Computed values

Q: What does PBEsol give for CuGa₂PtSr (space group #119)?
A: The E_f is -0.5 eV per atom.

Task: estimate the HSE06 result for Ca2CdZnSe4 (space group R3m).
Answer: theoretical minimum direct energy gap 2.111 eV and harmonic mean of the directional hole effective masses 0.525 m0

Q: What does HSE06 give for Au₂Ga (space group #194)?
A: The density of states N(E) averaged over approximately E_F ± 0.2 eV is 0.284 states/eV per atom, the elastic stiffness constant C11 is 83.24 GPa, the elastic stiffness constant C12 is 95.36 GPa, the elastic stiffness constant C13 is 98.79 GPa, the elastic stiffness constant C33 is 184.8 GPa and the elastic stiffness constant C44 is 63.95 GPa.

Task: estimate the PET-OMat-S (machine-learned potential) result for Hf3TiO8 (space group C2/m) (on the lattice of Hf3ZrO8).
Answer: wavenumber of the lowest-lying optical phonon at the Brillouin zone centre (negative if imaginary) -118.5 1/cm

Q: What does PBEsol give for Cd₅MgTe₇Zn (space group #8) (at 3 GPa) (remark: without LO-TO splitting)?
A: The highest phonon wavenumber at q = 0 (without LO–TO splitting) is 280 1/cm.

Task: estimate the OFR2 result for Cd₂HgMgSe₄ (space group #121) (-1.2% biaxial strain in the (001) plane).
Answer: theoretical minimum direct energy gap 0.858 eV

Task: estimate the SCAN+rVV10 result for F₆InSbV (space group #143) (+1% biaxial strain in the (0001) plane).
Answer: magnetic moment 0.3 Bohr magnetons per atom

Task: estimate the HSE06 result for C₂TiV₃ (space group #156).
Answer: theoretical E_g 0.0 eV

Q: What does PET-OMat-S (machine-learned potential) give for As₂BGa₂InP₂ (space group #8)?
A: The average volume per atom is 21 Å³ per atom.

Q: What does PBEsol give for PSe₂TiZr (space group #10) (remark: doubtful: it includes the strain energy of another functional's geometry)?
A: The mixing energy relative to Ti₂PSe₂ and Zr₂PSe₂ in the R3̄m structure is 27.95 meV per atom.

Task: estimate the HSEsol result for GaIn₂SeTe₂ (space group #164) (remark: doubtful).
Answer: density of states N(E) averaged over approximately E_F ± 0.2 eV 0.415 states/eV per atom

Task: estimate the r²SCAN result for Al₄GaInPd₄ (space group #12) (at 6 GPa).
Answer: a-axis length 12.62 Å, b-axis lattice constant 4.242 Å, c-axis length 7.390 Å, D_calc 7.430 g/cm³, average nearest-neighbour interatomic distance 2.485 Å and minimum first-shell distance around Al 2.455 Å